When Nb2MoO8 [Cmm2] (-1.2% uniaxial deformation along [010]) is calculated with HSE06, the volume per atom is 13.8 Å3/atom.
We ran PET-OMAD-S (machine-learned potential) on Ga2AlP3 [Cm] (under biaxial strain of -1% in the (010) plane) and found that its volume per atom is 20.0 Å3/atom.
We ran PET-MAD-S 1.6 (machine-learned potential) on HfTa2C [Cmmm] (+2% uniaxial deformation along [100]) and found that its volume per atom is 16.2 Å3/atom.
When MgAg2TeSe4 [Imma] (Imma order with 46% unlike pairs) is calculated with r2SCAN, the volume per atom is 22.4 Å3/atom.
We ran PET-OMat-S (machine-learned potential) on HfSi5N8 [I-4] and found that its volume per atom is 10.7 Å3/atom.
We ran r2SCAN on Ba2Cu2BiAs [P-6m2] (0% unlike-species pairs, P-6m2 ordering) and found that its volume per atom is 28.1 Å3/atom.
When HfScCu2Si2 [P21/m] (-2.4% biaxial strain in the (100) plane) is calculated with r2SCAN, the volume per atom is 14.8 Å3/atom.
When CaScSb2 [I4/mmm] (under biaxial strain of +3.6% in the (001) plane) is calculated with r2SCAN, the volume per atom is 30.1 Å3/atom.
We ran r2SCAN on GaAg3 [P63/mmc] and found that its volume per atom is 16.9 Å3/atom.
When HfZr2PtAu2Al3 [Amm2] is calculated with optB88-vdW, the volume per atom is 18.3 Å3/atom.
When NbW [Cmmm] is calculated with MS2, the volume per atom is 16.6 Å3/atom.
We ran r2SCAN on Mo10CuRhAl4 [I-42m] and found that its volume per atom is 15.0 Å3/atom.
When AgZnVO4 [I-4] is calculated with PBEsol, the volume per atom is 14.9 Å3/atom.
We ran r2SCAN on K2HfClBr5 [I4mm] and found that its volume per atom is 32.4 Å3/atom.
When Na6FeS4 [P63mc] is calculated with PBEsol, the volume per atom is 21.1 Å3/atom.
When SnHg3S4 [P-43m] (under biaxial strain of +2% in the (001) plane) is calculated with PET-OMAD-S+D3(BJ) (machine-learned potential), the volume per atom is 26.3 Å3/atom.
When Au8AgPb2 [C2/m] is calculated with PBEsol, the volume per atom is 19.5 Å3/atom.
We ran PBEsol on Li4Zn3 [R-3m] (starting from the C2/m structure) and found that its volume per atom is 14.3 Å3/atom.
We ran r2SCAN on In6P4AsSb [P3m1] (under biaxial strain of -1% in the (0001) plane) and found that its volume per atom is 27.3 Å3/atom.
We ran MACE-MPA-0 (machine-learned potential) on SnSi8C [R3m] (at a pressure of 6 GPa) and found that its volume per atom is 18.5 Å3/atom.
We ran PBEsol on TiPdSi2 [P4/mmm] (under biaxial strain of +1% in the (001) plane) and found that its volume per atom is 13.9 Å3/atom.
When ZrRhAl [P-62m] is calculated with PET-OMAD-S (machine-learned potential), the volume per atom is 16.8 Å3/atom.
When Ta3W2Mo3 [Imm2] (under biaxial strain of -0.5% in the (010) plane) is calculated with PBEsol, the volume per atom is 16.1 Å3/atom.
When MgHg2Zn3Te6 [Pmm2] (at a pressure of 1 GPa) is calculated with PBEsol, the volume per atom is 30.2 Å3/atom.